Simulation summary

We ran r²SCAN+rVV10 on (B, Y)-codoped w-AlN with B on 4.17% and Y on 4.17% of cation sites (zero pressure, one Al44B2Y2N48 SQS) and found that its open-circuit longitudinal sound velocity along the c axis is 10.73 km s⁻¹.
When the gas-phase dissociative electron attachment e⁻ + B(SH)2 → B(SH)⁻ + SH is calculated with B2GP-PLYP-D3(BJ)//ωB97X-D3(BJ) (remark: not checked against measurements), the thermodynamic threshold energy at 0 K is 3.05 eV.
When CHNH* → HCN* + H* on Ru(0001) is calculated with harmonic transition-state theory on optB88-vdW//rev-vdW-DF2 (remark: the same calculation in rev-vdW-DF2 missed its lab check on barriers), the log10(k_1/s⁻¹), forward step, T = 200 °C is 1.4, the log10(k_1/s⁻¹), forward step, T = 300 °C is 3.5, the log10(k_1/s⁻¹), forward step, T = 400 °C is 5.0 and the log10 of the reverse reaction rate per site in s⁻¹ at unit coverages and 300 °C is 2.1.
When a C atom (in CH3O3S; bonded to 3 H and S) of the adsorbed product of the step OH* + MeSO3H → O3SMe* + H2O on (-111)-oriented monoclinic ZrO2 after surface hydroxylation (4.5 × 10¹⁴ OH/cm² in bridging sites) (areal coverage of 0.75 per square nanometer) is calculated with r²SCAN ΔSCF on r²SCAN+rVV10 geometries (remark: not checked against measurements; the product may have lower forms), the E_B(C 1s) − E_B(C 1s, C bonded to 3 H and S in gas-phase MeSO3H) is -1.04 eV, the initial-state part of the C 1s shift (relative to C bonded to 3 H and S in gaseous MeSO3H) is 0.06 eV and the final-state (screening) part of the C 1s shift (relative to C bonded to 3 H and S in gaseous MeSO3H) is -1.10 eV.
When an O atom (neighbours Ga at 1.89 Å (which has 4 O), Zn at 1.92 Å (4 O), Zn at 2.12 Å (4 O), In at 2.29 Å (4 O); 3.18 Å from the defect) at an O vacancy (charge +1; the missing O was bonded to 2 In and 1 Zn; nearest metals Zn at 1.9 Å, In at 2.2 Å, In at 2.5 Å, Zn at 2.8 Å and Zn at 3.1 Å) in a-InGaZnO4 model prepared by cooling at 270 K/ps is calculated with r²SCAN (remark: a learned potential made the glass; this form is never the stable one in HSE06), the s-orbital spin population in the atom's PAW sphere is 0.009 electrons and the atomic p spin population (PAW sphere) is 0.064 electrons.
We ran r²SCAN+rVV10 on the reaction OH* + Hacac → acac* + H2O (Hacac = acetylacetone (enol)) on amorphous SiO2 with a methylated surface, used as a model of SiOCH, having 2.8 Si-CH3 and 1.4 OH per square nanometer (surface cell area 1.45 nm²) (remark: not checked against measurements; one patch of a glass that a learned potential made; the slab may have a lower form) and found that its energy of the adsorbed products relative to the separated reactants is 0.17 eV, its ΔE_r for non-interacting reactants going to non-interacting products is 0.31 eV and its by-product desorption energy is 0.14 eV.
When the point defect P_O in monoclinic hafnium dioxide (3-coordinate O site, mean O–Hf bond length 2.08 Å, spin-only moments 1 μB (charge +6) and 0 μB (charge +5), charge +5 in a higher-lying local minimum) is calculated with DD-r²SCAN (remark: it has rearranged away from the named sites; one charge is never the lowest (negative U); an unsure charge correction; one vibration describes it poorly; such values missed their lab check), the mean number of phonons emitted (Huang–Rhys factor) on relaxing in charge state +6 from the charge +5 geometry is 51, the ħω_eff, charge state q = +6, along the +6/+5 configuration coordinate is 41 meV, the mean number of phonons emitted (Huang–Rhys factor) on relaxing in charge state +5 from the charge +6 geometry is 74, the ħω_eff, charge state q = +5, along the +6/+5 configuration coordinate is 29 meV and the photoluminescence linewidth at 0 K for recombination of a conduction-band electron with the defect in charge state +6 is 0.44 eV.
When the point defect C_O in beta-gallia (3-coordinate O site, mean O–Ga bond length 1.91 Å, spin-only moments 0 μB (charge +2) and 1 μB (charge +1), charge +1 in a higher-lying local minimum) is calculated with r²SCAN (remark: one charge is never the lowest (negative U)), the mass-weighted lattice relaxation ΔQ between the +2 and +1 charge states is 2.86 amu^½ Å and the maximum displacement of any atom between the q = +2 and q = +1 geometries is 0.21 Å.
We ran RPBE-D3//r²SCAN+rVV10 on SiBr4 adsorbate on non-crystalline Al2O3 with an areal density of 7.2 OH groups per nm² (molecularly adsorbed at 0.90 per nm²) (remark: not checked against measurements; one small patch, and a learned potential made the glass; the surface is metastable, as it has a lower form; at best metastable, as a reacted form is lower in r2SCAN+rVV10) and found that its E_ads (negative for stable adsorption) is -0.79 eV.
We ran optB88-vdW//rev-vdW-DF2 on COOH(ads) on Ir(111) (1.9 CH3C5H4/nm² preadsorbed) (supercell area of 1.61 nm²) (remark: the same calculation in rev-vdW-DF2 missed its lab check on clean surfaces; the clean surface's cell may differ in width) and found that its ΔΔE_ads vs. clean surface (positive = weaker binding) is -0.09 eV.
When a free-standing (010) film of 7 cation layers cut from monoclinic (P21/c) Hf0.5Zr0.5O2 (Hf and Zr in alternate planes, bare) is calculated with r²SCAN+rVV10 (remark: the same calculation in HSE06 missed its lab check; the k-mesh can miss a band edge), the IP (bulk VBM, average of both sides) is 8.16 eV.
When wurtzite Al0.83Sc0.17N with Gd on 16.7% of the cation sites (stress-free, one quasi-random Al32Sc8Gd8N48 cell) is calculated with LDA (remark: not checked against measurements), the a-axis lattice parameter is 3.289 Å and the c-axis length is 5.049 Å.
When an O atom (bonded to 3 In and 1 Zn at 1.97 to 2.35 Å) in amorphous oxide with a metal composition of In:Ga:Zn = 3:1:2 (non-defective cell, melt-quench realization 5) is calculated with LAK on r²SCAN geometries (remark: such values missed their lab check; a learned potential made the glass), the ¹⁷O NMR quadrupolar coupling parameter C_Q is -1.19 MHz.
We ran rev-vdW-DF2//r²SCAN+rVV10 on the reaction SiH2* → SiH* + H* (decomposition of an adsorbed fragment; the group's H moves to a surface Si atom that is bonded to its site) bridging neighbouring atoms of two dimers in one row (Si and Si) on otherwise clean Si(001)-2×1 at ε∥ = +3.0% (2.51 nm² supercell) (remark: not checked against measurements; a bare dimer is flat rather than buckled in some state; a structure isn't fully relaxed; its electronic state is in doubt; on this stretched face a flat dimer may be lower; the reference surface isn't in its lowest form) and found that its ΔE_r to the product at the lowest-energy site found is 0.02 eV.
We ran LAK on r²SCAN geometries on a Ga atom (neighbours O at 1.82, 1.84 and 1.93 Å; H at 1.60 Å; nearest metal Ga at 2.71 Å; 1.6 Å from the defect) at an O vacancy holding one H (charge 0; as H on metal; the missing O was bonded to 3 Ga; nearest metals Ga at 1.6 Å, Ga at 2.1 Å, Ga at 2.1 Å, Zn at 3.4 Å and Ga at 3.5 Å) in amorphous Ga-Zn-O with Ga:Zn = 2:1 (remark: not checked against measurements; a learned potential made the glass; the isotropic part lacks core polarization; this form is never the stable one in HSE06) and found that its a_iso for ⁶⁹Ga is 749 MHz, its ⁶⁹Ga hyperfine tensor principal component with the smallest absolute value is 720 MHz, its ⁶⁹Ga hyperfine tensor eigenvalue of second-largest magnitude is 722 MHz and its ⁶⁹Ga hyperfine tensor eigenvalue of greatest magnitude is 804 MHz.
When Mo(N(CH3)2)4 adsorbed on Mo(110) precovered with 1.7 N(CH3)2 per nm² (supercell area of 1.75 nm²) is calculated with RPBE//rev-vdW-DF2 (remark: the same calculation in rev-vdW-DF2 missed its lab check on clean surfaces), the adsorption energy (negative values indicate binding) is 0.23 eV.
We ran ωB97M-V without VV10//ωB97X-D3(BJ) on gaseous CaBr2 (name: calcium dibromide) and found that its permanent dipole moment is 0.00 D.
When near-interfacial V_O in model 2 of an amorphous SiO2/InGaZnO4 bilayer, both layers amorphous (2.1 Å into the amorphous InGaZnO4 from interface 2, total charge +2, reaction: H in the O vacancy + H on a nearby anion → the vacancy + H2) is calculated with r²SCAN (remark: one path at one site in one model; not checked against measurements), the forward reaction barrier is 0.91 eV, the activation energy for the reverse reaction, E_a,r is 0.04 eV and the reaction energy is 0.87 eV.
We ran rev-vdW-DF2 on an adsorbed layer of NH2 on Si-terminated Mo5Si3(110) (supercell area of 1.01 nm²) (remark: the surface itself rearranges) and found that its work function of the adsorbate-covered surface at 9.9 per nm² is 2.88 eV, its mean atoms-in-molecules (Bader) net charge per adsorbate at 9.9 per square nanometre is -0.66 e, its work function of the adsorbate-covered surface at 11.9 per nm² is 2.66 eV, its mean atoms-in-molecules (Bader) net charge per adsorbate at 11.9 per square nanometre is -0.67 e, its work function of the adsorbate-covered surface at 13.9 per nm² is 2.51 eV and its mean atoms-in-molecules (Bader) net charge per adsorbate at 13.9 per square nanometre is -0.71 e.
We ran PBE0-D3(BJ)//ωB97X-D3(BJ) on the unimolecular decomposition of SiHClBrI(g) to SiClBrI(g) and H(g) (remark: not checked against measurements) and found that its 0 K bond dissociation energy is 3.50 eV.
When the O(ad) layer on Sc/Si-terminated ScSi(010) (cell edges c < a < b) (supercell area of 1.16 nm²) is calculated with rev-vdW-DF2 (remark: lies above a mixture of thinner and denser layers in rev-vdW-DF2; the program warned about an electronic state), the work function of the adsorbate-covered surface at 5.2 per nm² is 3.89 eV, the mean atoms-in-molecules (Bader) net charge per adsorbate at 5.2 per square nanometre is -1.41 e, the work function of the adsorbate-covered surface at 6.9 per nm² is 3.89 eV and the mean atoms-in-molecules (Bader) net charge per adsorbate at 6.9 per square nanometre is -1.44 e.
When the Rh(acac)(cod)/SiH4 thermal ALD process for Rh on Rh(111) (doses: 10 Pa for 2 s then 100 Pa for 10 s, with 5 s purges, acac: acetylacetonate, cod: 1,5-cyclooctadiene) is calculated with a mean-field microkinetic model on RPBE//rev-vdW-DF2 (worse than guessing on published processes) (remark: this model missed its lab check; the model has no sink for the precursor's carbon, so any that stays limits growth; no growth of Rh, with solid Si favoured; that may be false, as this functional puts deposition too far uphill), the net Rh loading per cycle at T = 200 °C is 0.00 atoms/nm², the net Rh loading per cycle at T = 300 °C is 0.00 atoms/nm² and the net Rh loading per cycle at T = 400 °C is 0.00 atoms/nm².
We ran binary-encounter-Bethe (BEB) theory on Hartree-Fock orbitals with an ωB97M-V threshold on gaseous GeH(GeH3) (name: (germyl)hydridogermanium) (remark: not checked against measurements) and found that its Maxwellian-averaged ionization rate coefficient at an electron temperature of 2 eV is 6e-16 m³/s, its Maxwellian-averaged ionization rate coefficient at an electron temperature of 3 eV is 3.9e-15 m³/s, its Maxwellian-averaged ionization rate coefficient at an electron temperature of 5 eV is 2e-14 m³/s and its Maxwellian-averaged ionization rate coefficient at an electron temperature of 10 eV is 8.6e-14 m³/s.
We ran transition-state theory on r²SCAN+rVV10 on tricarbonyl(trimethylenemethane)ruthenium adsorbed on a full inhibitor layer of acetic acid (bound by AcOH → C2H3O2* + H*; 3.2 per nm²) on clean TiSi2(001) with the C54 structure (surface cell area 1.57 nm²) (remark: not checked against measurements; the slab has a lower form; with estimated vibrations) and found that its log10 of the molecular desorption rate constant in s⁻¹ at 150 °C is 11.8.
We ran RPBE on hexagonal zinc monoxide (ZnO) in P63mc, #186 (wurtzite-type, stretched along [2-1-10] with transverse and shear stresses relaxed to zero) (remark: the same calculation in r2SCAN missed its lab check) and found that its ideal strength in tension (first peak of the true stress vs. strain curve) is 17.0 GPa.
When gaseous SiH3(NSi2H6) (name: trisilylamine (TSA)) is calculated with B2GP-PLYP-D3(BJ)//ωB97X-D3(BJ) (remark: not checked against measurements; the ion is at best metastable), the electron affinity (adiabatic) is -0.87 eV and the vertical electron detachment energy of the anion is 0.96 eV.
We ran r²SCAN-D4//ωB97X-D3(BJ) on dissociative ionization of gas-phase SbCl2I by electron impact to give SbClI⁺ + Cl + 2e⁻ (remark: not checked against measurements) and found that its thermodynamic threshold energy at 0 K is 11.33 eV.
When the point defect Sn_S in CdI2-type hafnium(IV) sulfide is calculated with HSE, the nearest-neighbour Sn–S distance, charge state +4 is 2.58 Å, the distance of the Sn atom from the lattice site, charge +4 is 1.37 Å, the nearest-neighbour Sn–S distance, charge state +2 is 2.65 Å, the distance of the Sn atom from the lattice site, charge +2 is 0.97 Å, the nearest-neighbour Sn–Hf distance, charge state 0 is 2.97 Å and the distance of the Sn atom from the lattice site, charge 0 is 0.61 Å.
When interstitial O in amorphous In-Ga oxide (In:Ga = 1:5) (at a site where it rests at charge 0 as a peroxide ion, with O bonded to Ga at 1.88 Å, In at 2.13 Å, and O bonded to Ga at 1.96 Å, Ga at 1.98 Å) is calculated with HISS (remark: a learned potential made the glass; not checked against measurements, and a related check on crystals missed; one site in one model), the (-2/0) level's depth below the conduction band minimum is 1.74 eV and the (-2/0) level relative to the valence band maximum is 2.47 eV.
When the N + Sn system (two neutral atoms in free space) (ΔE = E_pair − ΣE_atom, lowest electronic state identified) is calculated with scalar-relativistic MP2 (remark: not checked against measurements), the interatomic potential energy U(r) at r = 1 Å is 57.39 eV, the interatomic potential energy U(r) at r = 1.1 Å is 35.08 eV, the interatomic potential energy U(r) at r = 1.2 Å is 20.42 eV, the interatomic potential energy U(r) at r = 1.3 Å is 10.92 eV, the interatomic potential energy U(r) at r = 1.4 Å is 4.923 eV and the interatomic potential energy U(r) at r = 1.5 Å is 1.292 eV.
We ran ωB97X-D3(BJ) on gaseous AlH2Et⁻ (doublet, anion of: ethyldihydridoaluminium) and found that its ZPE is 2.061 eV.
We ran PBEsol + Boltzmann transport with a constant mean free path on tetragonal CoIn3 in P42/mnm, #136 (r2SCAN-relaxed structure) (remark: the same calculation in r2SCAN missed its lab check; the mean Hall coefficient's sign depends on the scattering that is assumed) and found that its ordinary Hall effect (OHE) coefficient in a weak a-axis magnetic field at 295 K (negative for electrons) is 7.03 ×10⁻¹⁰ m³/C, its R_H (ordinary, B → 0, B ∥ c, T = 295 K, negative if electron-like) is -14.7 ×10⁻¹⁰ m³/C and its direction-averaged ordinary low-field Hall coefficient R_H at 295 K (negative for electrons) is -0.215 ×10⁻¹⁰ m³/C.